Simulation summary

crystal	symmetry	case	method	remark	result	measured
YIn₂BN₄	I4/mmm	-	PET-OMAD-S (machine-learned potential)	-	elastic constant C44 40.82 GPa	-
Zn2SSe	P3m1	-4.5% biaxial strain in the (0001) plane, other dimensions held	HSE06@PBE	-	computed band gap 2.8 eV	-
α-lead fluoride	-	+1% biaxial strain in the (010) plane, other dimensions held	DFT (PBEsol)	doubtful	mean electron effective mass 0.87 electron masses	-
α-quartz silica	-	+3% biaxial strain in the (0001) plane, other dimensions held	r2SCAN+D3(BJ)-ATM	-	static dielectric constant 4	unstrained SiO2 (hexagonal, P3121): static permittivity = 4.5 (at 1 MHz)